DFT results

Mg2BeHgZn2Te3S3 [P1] was studied in DFT-r2SCAN, where its ΔEf equals -0.83 eV per atom. Pb2CdSe2Te [P-3m1] was studied in PET-MAD-S 1.6 (machine-learned potential), where its ΔEf equals -0.60 eV per atom. ZnCdSe2 [P-4m2] was studied in rVV10+SOC, where its ΔEf equals -0.61 eV per atom. Ru2SiGe3 [P3m1] was studied in DFT-HSE06 (remark: doubtful: it includes the strain energy of another functional's geometry), where its ΔEf equals 0.10 eV per atom. Within PET-OMat-S (machine-learned potential), Ti2WIn [P4/mmm] is found to have a ΔEf of -0.18 eV per atom. Within DFT-r2SCAN, chalcopyrite CuInTe2 is found to have a ΔEf of -0.37 eV per atom. In the lab, CuInTe2 (I-42d) shows a formation enthalpy of -107.1 kJ/mol. Within DFT-r2SCAN, NbZrCN [R3m] is found to have a ΔEf of -1.26 eV per atom. Within PET-OMAD-S (machine-learned potential), Li2AgSn [F-43m] is found to have a ΔEf of -0.40 eV per atom. Within DFT-HSE06, LiZrBi [P4/nmm] is found to have a ΔEf of -0.39 eV per atom. Within DFT-HSE06, CaZnSi2 [R-3m] is found to have a ΔEf of -0.02 eV per atom. Within DFT (LDA), Cu2CaGeSe4 [I-42m] (remark: doubtful: it includes the strain energy of another functional's geometry) is found to have a ΔEf of -0.59 eV per atom. Rb2PtC2 [P-3m1] was studied in DFT-PBEsol, where its ΔEf equals -0.02 eV per atom. SrLaAuSTe2 [Cmcm] was studied in PBEsol+D3 (remark: doubtful: it includes the strain energy of another functional's geometry), where its ΔEf equals -1.41 eV per atom. Ba3In2O6 [I4/mmm] was studied in DFT-r2SCAN, where its ΔEf equals -2.41 eV per atom. Within DFT-PBEsol, BaCa8AsP5 [P1] is found to have a ΔEf of -1.13 eV per atom. Within DFT (LDA), LiZrNO [P-6m2] is found to have a ΔEf of -2.35 eV per atom.